r2SCAN+rVV10 gives KNa4CuO2Se (space group P4/mmm) (-3% uniaxial strain along [001]) an energy relative to the unstrained cell of 5.985 meV/atom and a uniaxial stress, positive in tension of -3.296 GPa.
PET-OMAD-S (machine-learned potential) predicts that half-Heusler HfPtGe ((111) biaxial strain, ε = +2.4%) has an energy relative to the unstrained cell of 18.04 meV/atom and a mean in-plane stress, positive in tension of 6.179 GPa.
PET-OMAD-S (machine-learned potential) predicts that BaTe (space group Pm-3m) (biaxially strained by -1.5% in the (001) plane, cell otherwise fixed) has an energy relative to the unstrained cell of 4.723 meV/atom and a mean in-plane stress, positive in tension of -1.421 GPa.
rev-vdW-DF2 predicts that Cs<sub>2</sub>NaIrCl<sub>6</sub> (space group Fm-3m) (uniaxial strain ∥ [110]: -0.8%) has an energy relative to the unstrained cell of 0.143 meV/atom and a uniaxial stress, positive in tension of -0.253 GPa.